crystal  symmetry  system  method  remark  result
bare Ta(110) facet  -  reaction Ru(dmbd)(CO)3 → Ru(dmbd)(CO)2* + CO* (dissociative adsorption; dmbd = 2,3-dimethylbutadiene), 1.23 nm² surface cell  r2SCAN+rVV10  -  zero-point vibrational contribution to the activation energy out of the adsorbed precursor state 0.00 eV; zero-point energy correction to the transition-state energy relative to the separated reactants -0.03 eV; zero-point vibrational contribution to ΔE_ads in the pre-reaction state -0.03 eV; zero-point vibrational energy (ZPVE) correction to the reaction energy of the product relative to the separated reactants -0.03 eV
interstitial H near the a-ZrO₂/a-SiO₂ interface  -  host a-SiO₂, depth from interface 1: 0.8 Å, bonded neighbors: 1 O at q = +1, 1 Zr at q = -1  DFT-r2SCAN  one site in one model; includes a wider rearrangement of the stack; the H stays a proton, with its electrons on the stack's own atoms; not converged with the cell's size; its depth differs with its charge; the same calculation in HSE06 missed its lab check  effective Hubbard correlation energy U of the defect at charge 0 -1.79 eV
fcc Ir(111)/Cl/fcc Ir(111) junction with 6.9 Cl atoms per nm²  -  sequence from the lowest layer up, close-packed rows parallel, top and bottom leads aligned  r2SCAN + Landauer transport  this method missed its lab check on sharp joins of pure metals; an idealized interface  area-specific resistance 0.951 fΩ m²; electron reflection coefficient R (mean) 64.3 %; Landauer–Büttiker conductance per unit area 0.6761 ×10¹⁵ S/m²
initially bare Rh(100), after adsorbing 27.9 O per nm²  -  reaction H2O(g) → O(surface) + H2(g), 1.15 nm² cell  RPBE//r2SCAN+rVV10  r2SCAN+rVV10 missed its lab check; a rebuilt layer, which a real surface needn't reach  mean energy change of the reaction on going from zero to this coverage 1.48 eV
cobalt disilicide  Fm-3m  substitutional Ag on the Si site  DFT-r2SCAN  not checked against measurements  relative formation energy of Ag (most stable site = 0) under extreme Co-rich conditions, at which a native defect forms at no energy cost 0.24 eV; relative formation energy of Ag (most stable site = 0) under extreme Si-rich conditions, at which a native defect forms at no energy cost 1.65 eV; formation energy relative to the most stable Ag site, at the midpoint of the chemical potential range 0.95 eV
gas-phase dissociative ionization e⁻ + Ge(NMe2)4 → Ge(NMe2)3 + NMe2⁺ + 2 e⁻  -  -  B2GP-PLYP-D3(BJ)//ωB97X-D3(BJ)  not checked against measurements; a ground state's spin is unsure; the ion is taken intact, though it has a lower isomer  0 K thermochemical limit for the reaction 11.97 eV
gaseous IrF5  -  name: iridium pentafluoride  ωB97X-D3(BJ)  -  smallest iridium–fluorine internuclear separation (central atom to ligand) 1.821 Å; longest Ir–F distance from the central atom to a ligand 1.880 Å; narrowest F–Ir–F angle 90 degrees; maximum F-Ir-F angle 177 degrees
glassy SiO₂  -  one CH4 molecule  PBE0-D3(BJ) on r2SCAN+rVV10 geometries  not checked against measurements; a learned potential made the glass  solution energy at the most stable site (relative to the free gas, negative if bound, median of 5 cells) -0.34 eV
Y + In system (two neutral atoms in free space)  -  lowest electronic state found, unrestricted calculation  scalar-relativistic MP2  unlike r2SCAN's  N↑ − N↓ at 1.8 Å separation 0.00; N↑ − N↓ at 2 Å separation 0.00
hydrogenated amorphous carbon (a-C:H, 36 at.% H, C₉₆H₅₄ cell)  -  one He atom, transition state with closest guest–host pair He···H at 1.77 Å, in one cell's bottleneck centred 1.68 Å from the nearest atom of the glass without the guest  r2SCAN+rVV10  the glass is a bond-switching model  Bader charge on He -0.03 e; max. glass-atom displacement 0.12 Å; distortion energy of the glass matrix 0.05 eV
P4mm BaTiO₃(001) ferroelectric capacitor with RuO₂-terminated SrRuO₃(001) top and bottom electrodes in short circuit  -  13 cation planes thick, ending in BaO, cubic perovskite SrRuO3 strained to fit the film, abrupt single-domain model, at the interface that the polarization points toward  r2SCAN+rVV10  not checked against measurements  interfacial Ba–Ru contact density (Ba in the film, Ru in the electrode) 25.4 per nm²; minimum d(Ba–Ru) across the interface (film Ba, electrode Ru) 3.42 Å; average Ba(film)–Ru(electrode) bond length 3.42 Å; interfacial Ba–Sr contact density (Ba in the film, Sr in the electrode) 6.4 per nm²; minimum d(Ba–Sr) across the interface (film Ba, electrode Sr) 3.94 Å; average Ba(film)–Sr(electrode) bond length 3.94 Å
molybdenum mononitride  Pnma  substitutional Ru on the Mo site, Δμ_i ≤ 0 and vacancy E_f ≥ 0 as the only bounds on the rich limits, no limits from other compounds  DFT-r2SCAN  not checked against measurements; the perfect host can distort, which makes this less sure  defect formation energy of dissolved Ru, Mo-rich chemical potentials, bulk Ru reference 1.82 eV; defect formation energy of dissolved Ru, N-rich chemical potentials, bulk Ru reference 0.80 eV